Task: estimate the WC result for Au3Ag5 (No. 6).
Answer: near-Fermi-level density of states (DOS, window half-width ≈ 0.2 eV) 0.280 states/eV per atom

Task: estimate the PET-MAD-S 1.6 (machine-learned potential) result for TaSiC2 (No. 160).
Answer: B0 207 GPa